Calculated properties

We ran PBEsol on brittle cleavage along a (0001) sheet of Ir solutes occupying Co lattice sites in Co (P63/mmc, hexagonal) (4.78 Ir atoms/nm² (1 per 4 primitive surface cells), charge-neutral supercell, cleaved between atomic layers 1.98 Å apart) and found that its rigid separation energy (at a rigid opening of 2.2 Å) is 4.656 J/m² and its rigid separation energy (rigidly separated, far apart) is 4.967 J/m².
When an O atom (bonded to 2 In and 2 Zn; 3.29 Å from the defect) at an O vacancy (charge 0; the missing O was bonded to 3 In and 1 Ga; nearest metals In at 1.9 Å, In at 2.1 Å, In at 2.3 Å, Ga at 2.9 Å and Zn at 3.3 Å) in amorphous multicomponent oxide with In, Ga and Zn cations in a mole ratio of 3:1:2 is calculated with r2SCAN (remark: not checked against measurements; a learned potential made the glass; with the core hole its sign may differ), the initial-state O 1s binding-energy shift (relative to its element's mean in the defect-free film) is -0.08 eV and the initial-state O 1s binding-energy shift (relative to the same atom without the defect) is -0.03 eV.